We ran M06 on Mg5ZnO6 (magnesium zinc oxide) [P2/m] and found that its calculated bandgap energy is 6.45 eV. When ZrSi2C3 [Imm2] (-3.6% (100) biaxial strain) is calculated with PBEsol, the lowest optical-branch frequency at the BZ center (negative for an imaginary mode) is 177.1 cm⁻¹.